Simulation summary

With PBE+D3(BJ)+U, we obtain for neutral antisite copper on the magnesium sublattice in monoclinic Cu₂MgO₄ in C2/c, #15 (28-atom simulation cell) a M_tot per cell of 1 Bohr magnetons and a maximum site-projected spin moment of 0.716 Bohr magnetons.
With r²SCAN, we obtain for a neutral O interstitial in Ba2CoO4 in Pnma (28-atom cell) (remark: not the ground state) a M_tot per cell of 18 Bohr magnetons and a maximum site-projected spin moment of 2.912 Bohr magnetons.
Calculations on titanium replacing scandium in orthorhombic CuScSTe in Pmm2, #25 (substitution level 1/8) with DFT-LDA (remark: doubtful: the moment doesn't fit the electron count, so bands are partly filled on this k-mesh) yield a M_tot per cell of 0.797 Bohr magnetons and a maximum site-projected spin moment of 0.687 Bohr magnetons.
With PBEsol+D3(BJ), we obtain for a neutral As interstitial in Ga2PAs in R3m (32-atom cell) (remark: doubtful) a M_tot per cell of 0.109 Bohr magnetons and a maximum site-projected spin moment of 0.048 Bohr magnetons.
With SCAN, we obtain for nitrogen replacing oxygen in rhombohedral Al₆O in R3̄m, #166 (substitution level 1/4) (remark: doubtful) a M_tot per cell of 0.176 Bohr magnetons and a maximum site-projected spin moment of 0.027 Bohr magnetons.
Calculations on a neutral missing chromium atom in cubic manganese thiochromite in Fd3̄m, #227 (28-atom simulation cell) with GGA-PBE (remark: doubtful: the moment doesn't fit the electron count, so bands are partly filled on this k-mesh) yield a M_tot per cell of 2.405 Bohr magnetons and a maximum site-projected spin moment of 3.995 Bohr magnetons.
Calculations on a neutral missing nitrogen atom (site 2 of 3) in orthorhombic AlGaScN₃ in Imm2, #44 (30-atom simulation cell) with revPBE (remark: doubtful) yield a M_tot per cell of 0.260 Bohr magnetons and a maximum site-projected spin moment of 0.033 Bohr magnetons.
Calculations on magnesium replacing manganese in ilmenite-type NiMnO₃ (12.5% Mg substitution) with PBEsol+U (remark: not the ground state) yield a M_tot per cell of 35 Bohr magnetons and a maximum site-projected spin moment of 3.180 Bohr magnetons.